Within HSE06+SOC, holes in rhombohedral Zn$_2$GeO$_4$ is found to have a Seebeck coefficient at 600 K and a carrier concentration of 1e+18 cm⁻³ of 813 uV/K, a Seebeck coefficient at 600 K and a carrier concentration of 1e+19 cm⁻³ of 614 uV/K, a Seebeck coefficient at 600 K and a carrier concentration of 1e+20 cm⁻³ of 416 uV/K and a Seebeck coefficient at 600 K and a carrier concentration of 1e+21 cm⁻³ of 216 uV/K.

Holes in Mg2CoH5 [P4/nmm] was studied in HSE06+SOC, where its Seebeck coefficient at 900 K and a carrier concentration of 1e+18 cm⁻³ equals 705 uV/K, its Seebeck coefficient at 900 K and a carrier concentration of 1e+19 cm⁻³ equals 517 uV/K, its Seebeck coefficient at 900 K and a carrier concentration of 1e+20 cm⁻³ equals 320 uV/K and its Seebeck coefficient at 900 K and a carrier concentration of 1e+21 cm⁻³ equals 135 uV/K.